First-principles data

compound, symmetry, case, theory, remark, result
boron nitride, #216, "Sb diffusing interstitially, path: the lowest for long-range travel, charge -1", DFT (PBEsol), a rival form or path lies close; not checked against measurements, "lowest principal value of the elastic dipole difference, saddle point minus orientation-averaged ground state (positive = expansive) -10.7 eV; intermediate principal value of the saddle-point elastic dipole tensor relative to the orientation-averaged ground state (positive = expansive) 14.7 eV; highest principal value of the activation elastic dipole tensor (saddle point minus orientation-averaged ground state, positive for expansion) 34.5 eV"
layered hexagonal (held flat) ZnO with Be on 8.33% of the cation sites, -, "clamped to the wurtzite phase's (0001) plane at +3% biaxial strain, one quasi-random Zn44Be4O48 cell", DFT (PBEsol), not checked against measurements, lattice parameter a 3.277 angstrom; lattice parameter c 4.698 angstrom